Compound  Symmetry  Functional  Remark  SnSi3O8–SnHf3O8 mixing energy (Immm endmembers as reference) [meV atom⁻¹]
SnHfSi2O8  Imm2  GGA-PBEsol  doubtful: it includes the strain energy of another functional's geometry  61.77